Calculated properties

When the (010) surface of Cu6Zn5Al (Cmmm) (6.3 Å film) is calculated with HSE12s (remark: doubtful: it includes the strain energy of another functional's geometry), the surface energy is 1.19 J/m².
We ran r²SCAN on the (001) surface plane of LaZr2Sn (Cmcm) (4.4 Å film) (remark: doubtful: it includes the strain energy of another functional's geometry) and found that its surface energy is 1.29 J/m².
We ran BEEF-vdW on the (110) surface plane of Ga2SiS (I-42d) (7.8 Å film) (remark: doubtful: it includes the strain energy of another functional's geometry) and found that its surface energy is 0.66 J/m².
We ran HSE on the (101) surface plane of ScNi2Cu4 (I4/mmm) (11.2 Å film) (remark: doubtful: it includes the strain energy of another functional's geometry) and found that its surface energy is 1.66 J/m².
We ran r²SCAN on the (010) surface of V5Mn6Si (Cmmm) (6.0 Å film) (remark: doubtful) and found that its surface energy is 2.39 J/m².
When the (11-20) surface plane of LaZnAsN (P6_3mc) (4.0 Å film) is calculated with r²SCAN, the surface energy is 0.76 J/m².
When the (010) surface plane of CdSbO2Cl (P2_1/m) (12.0 Å film) is calculated with r²SCAN, the surface energy is 0.52 J/m².
When the (110) surface plane of Cs3CoH6 (Fm-3m) (6.2 Å film) is calculated with SevenNet-0+D3(BJ) (machine-learned potential), the surface energy is 0.23 J/m².
When the (010) surface plane of beta-SrHN (5.8 Å film) is calculated with GGA-PBEsol, the surface energy is 0.88 J/m².
When the (110) surface plane of SnSSe (F-43m) (9.4 Å film) is calculated with r²SCAN+D3(BJ) (remark: doubtful: it includes the strain energy of another functional's geometry), the surface energy is 0.60 J/m².
When the (110) surface plane of Ru3Ir2NiAl2 (P4/mmm) (9.6 Å film) is calculated with optB88-vdW (remark: doubtful: it includes the strain energy of another functional's geometry), the surface energy is 2.69 J/m².
We ran HSE on the (101) surface plane of PdAgSn4 (P4/mmm) (15.1 Å film) (remark: doubtful: it includes the strain energy of another functional's geometry) and found that its surface energy is 0.51 J/m².
We ran GGA-PBEsol on the (010) surface plane of PbSn2Te3 (Immm) (6.3 Å film) and found that its surface energy is 0.19 J/m².
When the (11-20) surface plane of Al5As2Sb3 (R3m) (6.3 Å film) is calculated with SOGGA (remark: doubtful: it includes the strain energy of another functional's geometry), the surface energy is 0.69 J/m².
When the (110) surface plane of In2NAs (Pmc2_1) (6.7 Å film) is calculated with BEEF-vdW (remark: doubtful: it includes the strain energy of another functional's geometry), the surface energy is 0.50 J/m².
When the (010) surface plane of CsLiCdO2 (P-1) (5.6 Å film) is calculated with HSE, the surface energy is 0.44 J/m².